First-principles data

r²SCAN gives N at a vacancy trap on the Ti sublattice of TiAl (P4/mmm) (N with 2 Al and 3 Ti neighbors) (remark: run without spin, though r2SCAN would give the crystal moments) a Bader charge of N of -2.14 e and a Bader volume of N of 14.7 Å³. HSE06 on r2SCAN geometries gives an O atom (neighbours Ga at 1.88 Å (which has 4 O), In at 2.11 Å (5 O), In at 2.25 Å (6 O); 3.24 Å from the defect) at an O vacancy holding one H (charge -1; as H on metal; the missing O was bonded to 2 In and 2 Zn; nearest metals Zn at 2.0 Å, Zn at 2.1 Å, In at 2.1 Å, In at 2.3 Å and In at 3.7 Å) in amorphous oxide with a metal composition of In:Ga:Zn = 5:1:6 (remark: such values missed their lab check; a learned potential made the glass; metals trap two of the electrons, and in HSE06 such forms are almost never as stable as charge +1; includes a lasting rearrangement of the glass) a quadrupole coupling C_Q of ¹⁷O of 2.59 MHz and a field-gradient asymmetry η of 0.70. LAK on r2SCAN geometries gives an O atom (bonded to 1 In and 2 Ga; 3.16 Å from the defect) at an O vacancy holding two H (charge 0; as two H on metals; the missing O was bonded to 2 In and 2 Ga; nearest metals Ga at 1.7 Å, Ga at 2.2 Å, In at 2.4 Å, In at 2.4 Å and Zn at 3.6 Å) in amorphous oxide with a metal composition of In:Ga:Zn = 4:2:3 (remark: such values missed their lab check; a learned potential made the glass) a quadrupole coupling C_Q of ¹⁷O of 5.64 MHz. r2SCAN+rVV10 gives wurtzite AlN with B on 12.5% of the cation sites and La on 12.5% of the cation sites (stress-free, one quasi-random Al36B6La6N48 cell) (remark: this method missed its lab check) an electromechanical coupling kt² of 7.2 %. B2GP-PLYP-D3(BJ)//ωB97X-D3(BJ) predicts that gaseous NiO (name: nickel monoxide) (remark: not checked against measurements; a ground state's spin is unsure) has an anion vertical detachment energy of 1.38 eV. harmonic transition-state theory on optB88-vdW//rev-vdW-DF2 gives the reaction TiCp(NH)Cl* → TiCp(NH)* + Cl* on N/Ti-terminated TiN(100) (remark: the same calculation in rev-vdW-DF2 missed its lab check on barriers) a log10 of the forward rate constant in s⁻¹ (200 °C) of 2.1, a log10 of the forward rate constant in s⁻¹ (300 °C) of 4.1, a log10 of the forward rate constant in s⁻¹ (400 °C) of 5.4 and a log10 of the backward rate constant in s⁻¹ (300 °C, per site at unit coverages) of 10.3. rev-vdW-DF2 with HSE06 band edges predicts that Hf on Be's site in wurtzite BeO (P63mc) (with the pure elements as reservoirs) (remark: not converged with the cell's size; an unsure finite-size correction; not checked against measurements) has a formation energy with Fermi level in mid gap of 5.50 eV and a most stable charge with Fermi level in mid gap of 2 e. ωB97M-V//ωB97X-D3(BJ) predicts that gaseous CHFI (name: fluoroiodomethyl radical) has an adiabatic ionization energy of 8.07 eV. r2SCAN+rVV10 gives the perovskite modification of SrTiO<sub>3</sub> ((001) epilayer with -1% biaxial strain, sp. gr. I4cm, pseudocubic a ≤ b) (remark: not checked against measurements; functionals disagree on how polar it is; the cell is polar, so this may be a frozen ferroelectric's response; omits the quantum motion that keeps real SrTiO3 non-polar) an ionic polarization from formal charges of 10.7 μC/cm². LAK on r2SCAN geometries gives an O atom (bonded to 2 In and 1 Ga; 3.08 Å from the defect) at interstitial H (charge +1; as a hydroxyl; nearest metals Ga at 2.3 Å, Ga at 2.4 Å, In at 2.6 Å, Ga at 3.0 Å and Ga at 3.0 Å) in amorphous InGaZnO<sub>4</sub> quenched at 3 K/ps (remark: such values missed their lab check; a learned potential made the glass) a quadrupole coupling C_Q of ¹⁷O of 5.54 MHz. r2SCAN+rVV10 gives wurtzite-structure GaN with 4.17% of its cation sites occupied by Nd (unstressed, disorder represented by a single Ga<sub>46</sub>Nd<sub>2</sub>N<sub>48</sub> quasirandom cell) (remark: not checked against measurements) a lattice constant a of 3.207 Å and a lattice constant c of 5.212 Å. HSE06 gives missing oxygen atom in amorphous In-Zn oxide with an In-to-Zn atomic ratio of 1:1 (averaged over 4 sites with 3 In and 1 Zn around the O site) (remark: a learned potential made the glass; not checked against measurements) a lowest single-hop barrier (charge +2, the vacancy moves) of 0.53 eV. ωB97M-V//ωB97X-D3(BJ) predicts that gaseous IrF2(NH2) (name: amidodifluoroiridium) has a ground-state spin multiplicity of 1. ωB97M-V/SMD//B3LYP-D4 predicts that the aqueous cleavage of the Si-N bond of Si(NH2)2F-NHSiH3 (a cluster model of silicon nitride) by acetic acid (explicit solvation by 3 further H2O, 1 mol dm⁻³ etchant, by an associative mechanism) (remark: this method missed its lab check) has a Gibbs energy of the fourth transition state relative to the separated reactants (Si-O forms, 25 °C) of -13.9 kJ/mol, a Gibbs energy of the fourth intermediate relative to the separated reactants (adduct, 25 °C) of -42.1 kJ/mol, a Gibbs energy of the fifth intermediate relative to the separated reactants (adduct, 25 °C) of -5.9 kJ/mol, a Gibbs energy of the sixth transition state relative to the separated reactants (H transfer, 25 °C) of -1.8 kJ/mol, a Gibbs energy of the sixth intermediate relative to the separated reactants (adduct, 25 °C) of -11.0 kJ/mol and a Gibbs energy of the seventh transition state relative to the separated reactants (Si-N breaks, 25 °C) of 3.5 kJ/mol. ωB97M-V/SMD//B3LYP-D4 gives In–N bond cleavage in In(OH)F(H<sub>2</sub>O)-NHIn(OH)<sub>2</sub>(H<sub>2</sub>O) (a cluster model of InN) by HF together with H<sub>3</sub>O⁺ in aqueous solution (3 extra explicit H2O, [preassociated etchant] = 1 M, via initial coordination of the entering group to the metal) (remark: this method missed its lab check; the change with temperature is unreliable; the metal has fewer neighbors than in many solids, so may react far more easily than its film; the metal may hold too few waters; ωB97M-V's barriers on metals are below measured ones; forms with a further bridge, which can be much lower, were left out) a Gibbs energy barrier at 80 °C (largest rise from the reactants or any minimum reached first) of 83.0 kJ/mol and a log10 of the Eyring rate per bond in s⁻¹ (80 °C, 1 mol/L of preassociated etchant) of 0.6. HSE06 gives wurtzite-structure Al<sub>0.67</sub>Sc<sub>0.33</sub>N with 4.17% of its cation sites occupied by La (unstressed, disorder represented by a single Al<sub>30</sub>Sc<sub>16</sub>La<sub>2</sub>N<sub>48</sub> quasirandom cell) (remark: the same calculation in r2SCAN+rVV10 missed its lab check) an electromechanical coupling kt² of 19.3 %. transition-state theory on rev-vdW-DF2//r2SCAN+rVV10 (no better than guessing on published processes) predicts that the initial uptake of WCl5 after the inhibitor butanethiol (100 Pa; a full layer wherever it stays) on bare TiN(100) versus amorphous SiO2 with 4.1 OH per nm² (precursor at 10 Pa) (remark: this method missed its lab check on sticking probabilities; first steps on ideal surfaces, not a film's selectivity; one patch of a glass that a learned potential made; the limits are for a further step that takes 1 s or no time; the slab has a lower form; this approach missed its lab check on selectivity; uptake on TiN(100) is rough) has a lower limit of log10 of the uptake rate on TiN(100) over that on SiO2 (250 °C) of -29.9, a lower limit of log10 of the uptake rate on TiN(100) over that on SiO2 (400 °C) of -26.5, a lower limit of log10 of the uptake rate on TiN(100) over that on SiO2 (550 °C) of -24.4, a upper limit of log10 of the uptake rate on TiN(100) over that on SiO2 (250 °C) of -26.9, a upper limit of log10 of the uptake rate on TiN(100) over that on SiO2 (400 °C) of -21.2 and a upper limit of log10 of the uptake rate on TiN(100) over that on SiO2 (550 °C) of -17.5. CCSD(T)//PBE0-D3(BJ) predicts that the gas-phase reaction CF2Cl2 → CF2Cl + Cl has a bond dissociation enthalpy at 298 K of 333.9 kJ/mol. r2SCAN on HSE06 geometries predicts that Al on Si's site next to interstitial H in Si2N2O (Cmc21) (charge +1, spin 1/2, about C1 symmetry, nucleus: O with 2 Si at 1.61 to 1.65 Å, 2.68 Å from the atom with the most spin) (remark: in a test radical the isotropic part was over 25% off the all-electron value) has an isotropic ¹⁷O hyperfine coupling a of -1.28 MHz and an axial ¹⁷O hyperfine coupling b (A∥ = a + 2b) of -5.20 MHz. r²SCAN gives Cl substituting for As (Cl<sub>As</sub>) in c-BAs (remark: this charge state isn't settled) a distance from the Cl atom to its nearest neighbour, B (charge 0) of 1.96 Å and a displacement of the Cl atom from the lattice site (charge 0) of 0.36 Å. PBEsol gives the band of the Si-O stretch of OH bonded to Si (mixed with the motion of the slab's own bonds; the higher in wavenumber of 2 such; one mode per cell) at the reacting site after the step O-H* + SiMe2(NMe2)2 → O-SiMe(NMe2)2* + CH4 on α-cristobalite SiO<sub>2</sub>(101) surface with 4.9 single silanol groups per nm² (1.6 nm² surface cell) (remark: such values missed their lab check in r2SCAN+rVV10; the product may have lower forms) a harmonic wavenumber of 943 cm-1. LAK predicts that H_O in the Pt(111)/a-HfO<sub>2</sub>/Pt(111) stack (distance to the outermost electrode plane 1.9 Å, interface 1, neighbours: 2 Hf, 1 Pt, sheet density 9.9×10¹³ cm⁻²) (remark: one site in one model; the defect moves or rebonds away from this site; includes a wider rearrangement of the stack; run without spin; only its sign was checked against measurements) has a shift of the electron barrier (positive if the effective work function rises) of -0.25 eV. ωB97M-V//ωB97X-D3(BJ) predicts that H⁻ production by DEA to gas-phase NH<sub>2</sub>I with NHI as the neutral fragment (remark: not checked against measurements) has a thermochemical threshold energy at 0 K of 3.30 eV. r2SCAN+rVV10 predicts that a free-standing (110) slab of polar orthorhombic (Pca21) ZrO<sub>2</sub> with 8 cation layers (polar c axis, -3% in-plane biaxial strain, unpassivated) (remark: not checked against measurements; it may have no barrier to the lower form; only metastable) has a spacing between cation layers 1 and 2 (counted from the face with the higher vacuum level) of 1.618 Å, a spacing between cation layers 2 and 3 (counted from the face with the higher vacuum level) of 2.020 Å, a spacing between cation layers 3 and 4 (counted from the face with the higher vacuum level) of 1.783 Å, a spacing between cation layers 4 and 5 (counted from the face with the higher vacuum level) of 2.038 Å, a spacing between cation layers 5 and 6 (counted from the face with the higher vacuum level) of 1.653 Å and a spacing between cation layers 6 and 7 (counted from the face with the higher vacuum level) of 2.180 Å.